DFT results

We ran HSE06 on CdI2-type manganese(II) iodide (at 2 GPa) (remark: not the ground state) and found that its net spin moment is 1.67 μB/atom.